First-principles data

DD-PBE0 on HSE06 geometries predicts that the Si-Mg pair (Si<sub>Al</sub>–Mg<sub>Al</sub>) in alpha-Al<sub>2</sub>O<sub>3</sub> (charge -1, spin 1/2, about C1 symmetry, nucleus: Al with 6 O at 1.83 to 2.01 Å, 3.37 Å from the atom with the most spin) (remark: this charge is never the stable one) has an e²qQ/h of ²⁷Al of 2.53 MHz and a local spin population from Voronoi analysis of 0.005 electrons.
r²SCAN on HSE06 geometries gives Al on Zr's site next to N on O's site in monoclinic ZrO2 [P21/c] (charge -1, spin 1/2, on the O site with 3 Zr at a mean 2.09 Å, about C1 symmetry, nucleus: Al with 5 O at 1.86 to 2.10 Å and 1 N at 2.00 Å, part of the defect, 2.0 Å from the atom with the most spin) (remark: this charge is never the stable one) an e²qQ/h of ²⁷Al of 4.04 MHz and a local spin population from Voronoi analysis of -0.005 electrons.
r²SCAN on HSE06 geometries gives Y on Al's site next to interstitial N in wurtzite AlN [P63mc] (charge 0, spin 1/2, about Cs symmetry, nucleus: Al with 4 N at 1.85 to 1.90 Å, 4.41 Å from the atom with the most spin, mean of 2 alike) an e²qQ/h of ²⁷Al of 2.69 MHz and a local spin population from Voronoi analysis of 0.002 electrons.